Compound & Symmetry & Case & Functional & Energy of hydrolysis to H2Se [eV per H₂O] \\
\hline
Tl2Cu7Mg16Al7Se32 & P-42m & anion: Se & r2SCANh & -1.09 \\
SiSe$_2$ & #122 & anion: Se & DFT (r2SCAN) & -1.18 \\
CsAlSe$_2$ & #15 & anion: Se & DFT (r2SCAN) & -0.69 \\